Compound, Symmetry, Method, Remark, Top optical phonon [cm-1]
LiScInAl, Pmmm, PET-OMAD-S (machine-learned potential), doubtful: it relaxed to a cell whose proportions differ from the given one's by over 8%; without LO-TO splitting, 358
WCoGe, #62, SevenNet-l3i5 (machine-learned potential), doubtful: it relaxed to a cell whose proportions differ from the given one's by over 8%; without LO-TO splitting, 313
PbB2SnO6, #148, DFT (PBEsol), without LO-TO splitting, 1213
Ni4Cu5Sn3, #156, MACE-MPA-0 (machine-learned potential), without LO-TO splitting, 209